First-principles data

Within HSE06 hybrid DFT, half-Heusler ZrIrAs is found to have a theoretical direct band gap of 1.13 eV.
Within HSE06 hybrid DFT, Rb3BN2 in No. 139 is found to have a theoretical direct band gap of 2.19 eV.